Calculated properties

Compound & Space group & Theory & Result \\
\hline
YRu4Sb12 & Im-3 & r²SCAN & first-neighbor distance r(Ru–Sb) 2.62 Å; first-neighbor distance r(Y–Sb) 3.49 Å \\
Y$_3$Cu$_2$Al$_4$ intermetallic & C2/m & r²SCAN & width of the photon-energy range with hyperbolic dispersion 0.00 eV; absorptive part ε$_2$ of the interband dielectric function averaged from 800 to 2500 nm 37 \\